Calculated properties

At the r²SCAN level, the (110) surface plane of Ta$_{18}$PdGe$_{11}$ [#5] shows a surface energy γ of 1.83 J/m2.

At the r2SCAN+rVV10 level, Ag$_4$AlF$_7$ [#12] shows an elastic shear modulus of 11 GPa and a Young's modulus of elasticity of 31 GPa.

According to r2SCAN+rVV10, Lu$_2$CTe [#194] has a density of 9.99 g cm⁻³, an energy above the convex hull of competing phases of -120 meV atom⁻¹, an atomization energy per atom of 5.94 eV atom⁻¹ and a DOS at the Fermi level of 0.12 per eV per atom.

According to r2SCANh, Tl$_3$BSe$_3$ [#11] has a calculated smallest direct band-gap energy E$_g$,dir of 2.00 eV, a calculated electronic band gap E$_g$ with SOC included of 1.60 eV, a density of 7.11 g cm⁻³ and an energy above the convex hull of competing phases of -8 meV atom⁻¹.